DFT results

Formula; Space group; Case; Theory; Mean separation of the defect's magnesium atom from 4 neighbouring carbon atoms [Å]
4H-SiC; P6₃mc, No. 186; Mg-for-Si substitution paired with a Ti-for-Si substitution, 4H polytype, -2 charge state, C1 symmetry; HSE06 at r²SCAN's lattice; 2.085